DFT results

orthorhombic ordered AlSb0.75P0.25 in Imma; LDA (remark: doubtful: it includes the strain energy of another functional's geometry); energy of mixing from AlP and AlSb in the P42/mnm structure 36.48 meV/atom
tetragonal SnScTe in P4/nmm; r²SCAN; lattice constant a 4.094 Å; lattice constant c 9.050 Å
tetragonal RuLaCs2O6 in I4/mmm; r²SCAN; volume 16 Å³ per atom
trigonal ordered GaTe0.5Se0.5 in P3m1, nanosheet, 3 layers thick; rev-vdW-DF2 (remark: doubtful); electron affinity 4.2 eV
BaSrSbI in R3m, (11-20) surface, 9.8 Å film; LDA; ionization energy 3.3 eV
orthorhombic W2VGeSi5 in Fmm2, (100) facet, 9.0-Å-thick slab; HSE06 (remark: doubtful: it includes the strain energy of another functional's geometry); surface energy 2.5 J/m²
tetragonal Zn2Ag5Ca2 in P4/mmm, Au_Zn, on 1 of 8 sublattice sites; WC (remark: doubtful: it includes the strain energy of another functional's geometry); substitution energy -0.4 eV
tetragonal NbTl2CsTe4 in I-42m, (001) facet, 4.5-Å-thick slab; PBEsol; ionization energy 5.3 eV
rhombohedral Sc2C in R-3m, neutral Vac_Sc, periodic cell with 36 atoms; PBEsol; density of states within about 0.4 eV of the Fermi level 0.764 states/eV per atom
L12 Sn3La in Pm-3m, neutral Vac_La, periodic cell with 32 atoms; PBEsol; density of states within about 0.4 eV of the Fermi level 0.540 states/eV per atom
tetragonal Ir6Ti2B in P4/mmm; r²SCAN+rVV10; density of states within about 0.4 eV of the Fermi level 0.354 states/eV per atom
orthorhombic Mg2SiO4 in Cmc21, Sb_Si, on 1 of 6 sublattice sites; PBEsol; theoretical widest gap near the Fermi level 2.165 eV; theoretical gap between filled and empty levels 0.030 eV; vs lab value: undoped Mg2SiO4 (forsterite, Pnma): band gap 7.8 eV